Formula	Symmetry	Functional	Remark	Energy of mixing from MgGa2GeN4 and MgAl2GeN4 in the Amm2 structure [meV/atom]
Mg$_{2}$Al$_{3}$GaGe$_{2}$N$_{8}$	Cm	HSE06	doubtful: it includes the strain energy of another functional's geometry	1.130